Calculated properties

Formula, System, Functional, Remark, Reaction energy (electronic) [eV], Gibbs free energy change at 200 °C for gaseous reactants and products each at 1 bar [eV], Gibbs free energy change at 300 °C for gaseous reactants and products each at 1 bar [eV], Gibbs free energy change at 400 °C for gaseous reactants and products each at 1 bar [eV]
reaction 2 Ni(acac)2(g) + SiCl4(g) + 16 H2(g) → Ni2Si(s) + 10 C2H4(g) + 4 HCl(g) + 8 H2O(g), acac: acetylacetonate, RPBE//rev-vdW-DF2, "this method missed its lab check, putting depositions too far uphill", -0.26, -2.89, -3.78, -4.62
reaction Ir(CH2CHCHCH2)Cp(g) + 3 CH3OH(g) → Ir(s) + 9/2 C2H2(g) + 3 CO(g) + 7 H2(g), -, r2SCAN+rVV10//rev-vdW-DF2, "this method missed its lab check, putting depositions too far uphill", 14.82, 5.90, 4.43, 2.94
reaction MoHCp(CO)3(g) + 1/4 CH3CH2OH(g) → Mo(s) + 13/8 CH2CHCCH(g) + 1/4 CH3CHO(g) + 3/2 CO2(g), -, rev-vdW-DF2, "this method missed its lab check, putting depositions too far uphill", 3.03, 1.32, 0.97, 0.63
the reaction RuCl2(CO)3(g) + 2/3 SiH3CH3(g) → Ru(s) + 2/3 SiCl3CH3(g) + 3 CO(g) + H2(g), -, RPBE//rev-vdW-DF2, "this method missed its lab check, putting depositions too far uphill", 0.53, -1.49, -1.87, -2.24
reaction Ni(dmap)2(g) + 3 SiH2I2(g) → NiSi2(s) + CH3N(CH3)CH2C(CH3)O(g) + CH3CHCH2(g) + CH3NCH2(g) + SiI2(g) + H2(g) + H2O(g) + 4 HI(g), dmap: 1-dimethylamino-2-propoxide, rev-vdW-DF2, "this method missed its lab check, putting depositions too far uphill", 4.02, -1.08, -2.03, -2.98
reaction Co(tmeda)Cl2(g) + 6 SiHCl3(g) → CoSi(s) + tmeda(g) + 5 SiCl4(g) + 3 H2(g), tmeda: tetramethylethylenediamine, RPBE//rev-vdW-DF2, "this method missed its lab check, putting depositions too far uphill", -1.52, -2.30, -2.42, -2.54
reaction Pt(MeCp)(CH3)3(g) + SiH3N(CH3)2(g) → PtSi(s) + cyclo[C(CH2)CHCHCHCH](g) + CH3NCH2(g) + 3/2 C2H4(g) + 4 H2(g), -, r2SCAN+rVV10//rev-vdW-DF2, "this method missed its lab check, putting depositions too far uphill", 2.06, -1.95, -2.63, -3.32
reaction Rh(CH2CHCHCH2)Cp(g) + 1/4 CH3CH2OH(g) → Rh(s) + CpH(g) + CH2CHCHCH2(g) + 1/4 CH2CO(g), -, r2SCAN+rVV10//rev-vdW-DF2, "this method missed its lab check, putting depositions too far uphill", 0.60, -0.36, -0.54, -0.72
the reaction Ni(iPr-amd)2(g) + SiH3N(CH3)2(g) → NiSi(s) + 2 CH3CH(CH3)NCHCH3(g) + 2/3 CH2CCH2(g) + CH3NCH2(g) + 2 CH3CN(g) + 11/3 H2(g), "iPr-amd: N,N'-diisopropylacetamidinate", r2SCAN+rVV10//rev-vdW-DF2, "this method missed its lab check, putting depositions too far uphill", 5.03, -1.27, -2.37, -3.48
the reaction NbCl5(g) + 9/2 SiH3CH3(g) → NbSi2(s) + 5/2 SiCl2(g) + 27/4 H2(g) + 9/2 CH3(g), -, r2SCAN+rVV10//rev-vdW-DF2, "this method missed its lab check, putting depositions too far uphill", 11.30, 5.36, 4.30, 3.23
reaction Rh(CH2CHCHCH2)Cp(g) → Rh(s) + 25/4 C(s) + 11/4 CH4(g), -, optB88-vdW//rev-vdW-DF2, "this method missed its lab check, putting depositions too far uphill", -4.88, -5.84, -6.02, -6.19
reaction MoCl4(gas) + 2 Si2H6(gas) ⟶ MoSi2(solid) + 2 SiCl2(gas) + 6 H2(gas), -, r2SCAN+rVV10//rev-vdW-DF2, "this method missed its lab check, putting depositions too far uphill", -1.09, -3.92, -4.44, -4.97
reaction 8 Al(CH3CH(CH2)CH3)3(g) + TaI5(g) → Al3Ta(s) + 5 Al(CH3CH(CH2)CH3)2I(g) + 14 CH3C(CH2)CH3(g) + 7 H2(g), -, rev-vdW-DF2, "this method missed its lab check, putting depositions too far uphill", 6.31, -7.86, -10.39, -12.94
reaction IrH(PF3)4(g) + SiH3CH3(g) → IrSi(s) + 4 PF3(g) + 3/2 H2(g) + CH4(g), -, optB88-vdW//rev-vdW-DF2, "this method missed its lab check, putting depositions too far uphill", 0.34, -2.98, -3.61, -4.24
reaction WBr5(g) + 2 SiH3N(CH3)2(g) → WSi2(s) + 2 HN(CH3)2(g) + 5/2 Br2(g) + 2 H2(g), -, rev-vdW-DF2, "this method missed its lab check, putting depositions too far uphill", 2.31, 0.50, 0.12, -0.25
the reaction Ir(acac)(CO)2(g) + 2 AlCl3(g) + 2 H2(g) → IrAl(s) + Al(acac)Cl2(g) + 2 CO(g) + 4 HCl(g), acac: acetylacetonate, optB88-vdW//rev-vdW-DF2, "this method missed its lab check, putting depositions too far uphill", 1.29, -0.07, -0.34, -0.61
reaction 11/6 TiSi2(s) + Ti(N(CH3)2)2Cl2(g) → 11/3 SiC(s) + 1/3 TiC(s) + 2 TiN(s) + 1/2 TiCl4(g) + 6 H2(g), -, rev-vdW-DF2, "this method missed its lab check, putting depositions too far uphill", -4.00, -7.86, -8.39, -8.93
reaction Ru(C2H5)Cp(CO)2(g) → Ru(s) + 11/2 C(s) + CO2(g) + 5/2 CH4(g), -, RPBE//rev-vdW-DF2, "this method missed its lab check, putting depositions too far uphill", -3.04, -4.40, -4.66, -4.90
the reaction 1/2 [CoCl2]2(g) + 6 SiH2I2(g) → CoSi2(s) + 3 SiI4(g) + SiCl2(g) + 6 H2(g), -, RPBE//rev-vdW-DF2, "this method missed its lab check, putting depositions too far uphill", -1.35, -2.73, -2.98, -3.23
reaction 3/4 RhSi(s) + SiHCl3(g) → 1/4 Rh3Si4(s) + 3/4 SiCl4(g) + 1/2 H2(g), -, RPBE//rev-vdW-DF2, not checked against measurements, 0.06, -0.01, -0.02, -0.03
the reaction Mo3Si(s) + MoO2Cl2(g) → MoCl2(s) + SiO2(s) + 3 Mo(s), -, r2SCAN+rVV10//rev-vdW-DF2, "this method missed its lab check, putting depositions too far uphill", -4.18, -2.96, -2.73, -2.50
the reaction Co(CO)4(g) → Co(s) + 4 CO(g), -, rev-vdW-DF2, "this method missed its lab check, putting depositions too far uphill", 2.36, 0.28, -0.11, -0.50
the reaction 74/7 Ni2Si(s) + Ni(CO)4(g) → 5/7 Ni31Si12(s) + 2 SiO2(s) + 4 C(s), -, r2SCAN+rVV10//rev-vdW-DF2, "this method missed its lab check, putting depositions too far uphill", -10.55, -8.79, -8.45, -8.11
reaction Ir(Me-amd)(CO)2(g) → Ir(s) + 11/4 C(s) + CO2(g) + N2(g) + 9/4 CH4(g), "Me-amd: N,N'-dimethylacetamidinate", RPBE//rev-vdW-DF2, "this method missed its lab check, putting depositions too far uphill", -2.54, -4.49, -4.85, -5.20
reaction NiCp(NO)(g) + AlH(CH3)2(g) → NiAl(s) + CpH(g) + HCN(g) + CO(g) + 5/2 H2(g), -, optB88-vdW//rev-vdW-DF2, "this method missed its lab check, putting depositions too far uphill", -0.35, -2.76, -3.18, -3.60
reaction TaCp(CO)4(g) + Si2H6(g) → TaSi2(s) + 5/2 C2H4(g) + 4 CO(g) + 1/2 H2(g), -, r2SCAN+rVV10//rev-vdW-DF2, "this method missed its lab check, putting depositions too far uphill", 2.07, -1.28, -1.98, -2.67
reaction Al(CH3)3(g) + 1/3 [CuI]3(g) → Cu(s) + Al(CH3)2I(g) + CH3(g), -, rev-vdW-DF2, "this method missed its lab check, putting depositions too far uphill", 0.82, 0.35, 0.26, 0.18
the reaction 3 Ir(EtCp)(cod)(g) + 5/2 Si2H6(g) → Ir3Si5(s) + 3 cyclo[C(CHCH3)CHCHCHCH](g) + 3 CHCCCH(g) + 6 C2H2(g) + 18 H2(g), "cod: 1,5-cyclooctadiene", optB88-vdW//rev-vdW-DF2, "this method missed its lab check, putting depositions too far uphill", 25.74, 5.07, 1.50, -2.13
reaction Rh(CH2CHCH2)3(g) + Al(C2H5)3(g) → RhAl(s) + 5/2 CH3CHCH2(g) + 15/4 C2H4(g), -, optB88-vdW//rev-vdW-DF2, "this method missed its lab check, putting depositions too far uphill", -1.03, -4.36, -5.01, -5.64
the reaction Ru(tmm)(CO)3(g) + 20/3 [Al(CH3)2Cl]2(g) + 4/3 H2(g) → RuAl2(s) + 14/3 AlH(CH3)2(g) + 20/3 Al(CH3)Cl2(g) + 2 C2H2(g) + 3 CO(g) + 32/3 CH3(g), tmm: trimethylenemethane, rev-vdW-DF2, "this method missed its lab check, putting depositions too far uphill", 35.93, 20.12, 17.26, 14.43
reaction 7/2 RhSi(s) + [RhCl(PF3)2]2(g) → 7/3 Rh2P(s) + 5/6 RhP2(s) + 2 SiClF3(g) + 3/2 SiF4(g), -, rev-vdW-DF2, "this method missed its lab check, putting depositions too far uphill", -10.60, -12.37, -12.70, -13.02
reaction Ti(N(CH3)2)4(g) + 2/3 Si3H8(g) → TiSi2(s) + 4 CH3NCH2(g) + 14/3 H2(g), -, rev-vdW-DF2, "this method missed its lab check, putting depositions too far uphill", 4.43, -0.58, -1.47, -2.36